First-principles data

## β-Si3N4 (P63/m), Ga on Si's site, neutral, 1 unpaired electron
DFT (r2SCAN) results
off-centre shift of gallium relative to the lattice site: 0.07 angstrom